First-principles data

compound; symmetry; system; functional; electronic density of states near the Fermi level (within about 0.4 eV) [states/eV per atom]
TaNbCN; P3m1; F substituting for N, 25% F; DFT (PBEsol); 0.386
In₄N₂AsSb; Pmm2; -; rMS-RPBEl; 0.224
BiIn; I4/m; neutral vacant Bi site, 24 atoms/cell; DFT (PBEsol); 0.540
Pd9AuIn2; P4/mmm; neutral In vacancy, 24-atom cell; LAK; 0.856
Ga₅RuSc; P4/mmm; neutral vacant Sc site, 28 atoms/cell; r²SCAN+D3(BJ); 0.378
Rh2Pt; Pnma; neutral Rh vacancy (site 1 of 2), 24-atom cell; DFT (r2SCAN); 1.470
W₅Ta₂; R-3m; -; hybrid DFT (HSE06); 0.334
PdTe; R-3m; -; rVV10; 0.564